We ran HSE06@PBE on a Vac(O)[0] center (site 5 of 6) in ordered Hf₀.₂₅Zr₀.₇₅O₂ (Amm2) (supercell size: 24 atoms) and found that its calculated widest gap near the Fermi level is 3.714 eV and its calculated gap between filled and empty levels is 2.155 eV.
When a neutral Sn vacancy (next to 3 S and 3 Se) in a sheet of Sn3S4Se2 (27-atom cell) is calculated with DFT-PBEsol, the calculated widest gap near the Fermi level is 0.685 eV and the calculated gap between filled and empty levels is 0.685 eV.
We ran HSEsol on Na2NiO2 (Immm) and found that its calculated widest gap near the Fermi level is 3.214 eV and its calculated gap between filled and empty levels is 3.214 eV.
When ZnGaPS (R3m) is calculated with HSE06@PBE, the calculated widest gap near the Fermi level is 2.732 eV and the calculated gap between filled and empty levels is 2.732 eV.
When Cu2InAlO4 (R-3m) is calculated with DFT-PBEsol, the calculated widest gap near the Fermi level is 0.676 eV and the calculated gap between filled and empty levels is 0.676 eV.
We ran r²SCAN+rVV10 on an Al(Si) center (site 2 of 3) in SnSi₂Ge₃ (Cm) (1 in every 12 substituted) and found that its calculated widest gap near the Fermi level is 0.454 eV and its calculated gap between filled and empty levels is 0.000 eV.
When Pb substituting for In (site 4 of 4) in In4Se3S (P3m1) (under +1% of biaxial strain in the (0001) plane, 25% Pb) is calculated with DFT-r2SCAN, the calculated widest gap near the Fermi level is 0.762 eV and the calculated gap between filled and empty levels is 0.000 eV.
We ran DFT-PBE on a Sb(In)[0] center in In₂AlSb₃ (I4̄m2) (supercell size: 30 atoms) and found that its calculated widest gap near the Fermi level is 0.312 eV and its calculated gap between filled and empty levels is 0.312 eV.